DFT results

O<sub>5</sub>Ti<sub>2</sub>Zr<sub>3</sub> (space group No. 12) | PBEsol+DMFT | largest long-lived d-shell local moment in the paramagnetic state: 0.212 μ_B | maximum equal-time d-shell moment: 1.463 μ_B | quasiparticle mass renormalization: 1.263